We ran r²SCAN+rVV10 on one H2O molecule in amorphous MgSiO3 (at one cell's lowest site, centred 2.45 Å from the nearest atom of the undisturbed glass, closest contact H to O 1.81 Å) (remark: not checked against measurements; a learned potential made the glass; bonds of the glass change; for the intact gas, which may also react with the glass) and found that its incorporation energy E$_{inc}$ (free-gas reference, negative means bound) is -1.57 eV and its zero-point energy correction to the solution energy is 0.14 eV. We ran RPBE on r²SCAN geometries on Ga on Ti's site in Ti5Si3 (space group P63/mcm) (the lowest of the inequivalent sites, rich limits set by the pure elements or spontaneous vacancies, ignoring other compounds) (remark: not checked against measurements) and found that its solution energy of Ga under Ti-rich conditions, relative to bulk Ga is 1.71 eV and its solution energy of Ga under Si-rich conditions, relative to bulk Ga is 0.51 eV. We ran PBEsol on r²SCAN geometries on an Au dopant on a Ti site (AuTi) in titanium disilicide (TiSi$_2$) (space group Cmcm, No. 63) (element-rich limits at μ$_i$ = μ$_i$(pure element) or where a vacancy formation energy reaches zero, other compounds neglected) (remark: not checked against measurements) and found that its solution energy of Au under Ti-rich conditions, relative to bulk Au is 4.42 eV and its solution energy of Au under Si-rich conditions, relative to bulk Au is 2.41 eV. We ran r²SCAN+rVV10 on r²SCAN geometries on Mn interstitial in a-HfSiO$_4$ (charge state 0, ground-state site in each structural model, averaged over models) (remark: not checked against measurements; a learned potential made the glass) and found that its E$_{sol}$ (ref. bulk Mn) is 0.79 eV and its solution energy relative to a free Mn atom is -2.66 eV.